According to optB88-vdW//rev-vdW-DF2, HCHO* → HCO* + H* on Rh(111) already carrying 11.9 × 10¹⁴ F adatoms/cm² (supercell area of 1.01 nm²) (remark: the same calculation in rev-vdW-DF2 missed its lab check on clean surfaces' barriers; the barrier may be too high, as the path starts above the reactants' lowest state; only an estimate, as no saddle converged) has an intrinsic activation energy of the surface step, from the adsorbed reactant of 1.50 eV and a change in transition-state energy from the clean surface, with both energies relative to the gas of 1.12 eV.